Ti$_2$HgSn (110) [Pmmm] (4.8 Å film) was studied in DFT (r2SCAN), where its density of electronic states g(E) within roughly 0.2 eV on either side of the Fermi level equals 1.094 states/eV per atom.

rhombohedral perovskite lanthanum aluminate (11$\bar{2}$0) (10.7 Å film) was studied in r²SCAN+D4, where its valence band maximum below the vacuum level equals 6.45 eV.

TaMoSe$_3$Te [P3m1] was studied in DFT (LDA) (remark: doubtful), where its density of electronic states g(E) within roughly 0.4 eV on either side of the Fermi level equals 0.444 states/eV per atom.

aluminum tantalate [Cmc2$_1$] was studied in r²SCAN+rVV10, where its calculated bandgap energy equals 3.72 eV.

Within DFT-PBE, MgY$_2$Sb$_2$ [P4/mbm] is found to have a cell volume per atom of 27.3 Å³ per atom.

Mn$_2$CoNi [P4/mmm] was studied in MEAM (force field) (remark: doubtful: it relaxed to a cell whose proportions differ from the given one's by over 8%; without LO-TO splitting), where its highest Γ-point phonon frequency equals 277 cm-1.

Within DFT (LDA), a two-dimensional crystal of HfSnS$_4$ [C2/m] (3 layers) is found to have a density of electronic states g(E) within roughly 0.2 eV on either side of the Fermi level of 0.107 states/eV per atom.

An Ag substitutional on Rh in RhCo$_3$Si$_4$ [R3] (under +1.6% of biaxial strain in the (0001) plane ({111} on the underlying cubic axes), 1 in 4) was studied in DFT-PBE, where its substitution energy equals 3.17 eV.

CaCdGeP$_2$ (11$\bar{2}$0) [P6$_3$mc] (7.9 Å film) was studied in DFT (r2SCAN) (remark: doubtful: it includes the strain energy of another functional's geometry), where its surface formation energy equals 0.70 J/m^2.

Within r²SCAN+rVV10, WMoN$_2$ (100) [Imm2] (7.2 Å film) is found to have a density of electronic states g(E) within roughly 0.2 eV on either side of the Fermi level of 0.569 states/eV per atom.

Within BLYP, RuSeTe [Pmn2$_1$] (remark: doubtful: it includes the strain energy of another functional's geometry) is found to have a ΔH$_f$ of -0.21 eV atom⁻¹.

Within WC, the (10-10) surface of HfTa2C3 [P-3m1] (8.3 Å film) is found to have a vacuum work function of 4.25 eV.

Within DFT-PBE, the (11-20) surface of CoCuAl [P3m1] (6.7 Å film) (remark: doubtful) is found to have a density of electronic states g(E) within roughly 0.2 eV on either side of the Fermi level of 0.781 states/eV per atom.

MnFeTi4O8 [F-43m] was studied in LAK (remark: doubtful), where its magnetic moment equals 0.36 μB/atom.

SnSi$_7$C$_4$Ge$_4$ [P3m1] was studied in DFT-PBEsol, where its density of electronic states g(E) within roughly 0.4 eV on either side of the Fermi level equals 0.146 states/eV per atom.

Within DFT-PBE, a two-dimensional crystal of zirconium disulfide is found to have an electron affinity of 5.26 eV.

Within revPBE, AlGaSb$_2$ [P$\bar{4}$m2] is found to have a cell volume per atom of 31.1 Å³ per atom.

Within PET-OMat-S (machine-learned potential), a sheet of TiCrBr5Cl (remark: doubtful: the cell and its end members may not have kept one structure) is found to have an enthalpy of mixing from the two-dimensional end members TiCrCl$_6$ and TiCrBr$_6$ of the same structure type of 0.893 meV per atom.

AlScGaN$_3$ [I4mm] was studied in DFT-PBE, where its calculated direct gap E$_g$,dir equals 0.803 eV.

MnFePdNi [P4mm] was studied in DFT-PBEsol, where its density of electronic states g(E) within roughly 0.2 eV on either side of the Fermi level equals 0.728 states/eV per atom, its Fermi velocity averaged over the Fermi surface equals 3.462 10⁵ m/s, its spin polarisation near the Fermi level equals -50.41 %, its Voigt–Reuss–Hill shear modulus equals 76.83 GPa, its aggregate Young's modulus Y (VRH) equals 201.4 GPa and its elastic stiffness c11 equals 295.8 GPa.

Within DFT-PBE, a Cd substitutional on Al in MoSi2-type OsAl$_2$ (under -1.6% of biaxial strain in the (001) plane, 1 in 32) is found to have a unit-cell parameter a of 3.133 Å, a c of 8.506 Å, an avg. dopant–NN distance (14 neighbors) of 2.846 Å and a change in average atomic volume of 0.777 %.

Within DFT-PBE, MoRuAl$_4$ (100) [Cmmm] (4.5 Å film) is found to have a surface formation energy of 1.61 J/m^2.

Ge substituting for Al in B2 RuAl [Pm-3m] (1 in 16) was studied in rev-vdW-DF2, where its density of electronic states g(E) within roughly 0.4 eV on either side of the Fermi level equals 0.699 states/eV per atom.

Within DFT-PBE, the neutral As vacancy in Al$_2$AsP [P$\bar{4}$m2] (32-atom cell) is found to have a net spin magnetization integrated over the cell of 0.926 μB and a maximum site-projected spin moment of 0.040 μB.